Crystal; Symmetry; Case; Method; Result
VNbO4; I41md; (110) surface, 9.4 Å film; r2SCAN meta-GGA; IP 5.67 eV
Cs2ClBr; P4/mmm; -; HSE06@PBE; calculated E_gap 5.58 eV